Computed values

Task: estimate the DFT-r2SCAN result for an O atom (bonded to 1 In, 1 Ga and 2 Zn; 3.22 Å from the defect) at interstitial H (charge +1; as a hydroxyl; nearest metals Zn at 2.4 Å, Zn at 2.5 Å, Zn at 2.6 Å, Ga at 2.6 Å and In at 2.6 Å) in InGaZnO$_4$ (amorphous, quench rate = 270 K/ps) (remark: not checked against measurements; a learned potential made the glass; without the cell's charged background, about 0.2 eV higher per unit of positive charge; with the core hole its sign may differ).
Answer: O 1s binding energy shift in the initial-state approximation, relative to the O mean in the pristine film -0.05 eV and initial-state ΔBE(O 1s) vs. the same atom without the defect 0.01 eV